cubic BAs in F-43m, interstitial Mn by r²SCAN with HSE06 band edges (remark: a lower state may be missing; less sure for a partly filled d or f shell) → trap level E_t − E_v (+/0) 0.83 eV, trap depth E_c − E_t (+/0) 1.00 eV, trap level E_t − E_v (0/−) 1.51 eV, trap depth E_c − E_t (0/−) 0.32 eV